* Ge5SSe2Te2 (space group Cm, no. 8), (010) slab, film 6.0 angstroms in thickness: optB88-vdW (remark: doubtful: the cell's symmetry or starting geometry may have kept it from a lower structure) ionization energy 5.02 eV
* GeS2 (space group P42/nmc, no. 137), free-standing 2D crystal, 2-layer slab: DFT-r2SCAN ionization energy 5.90 eV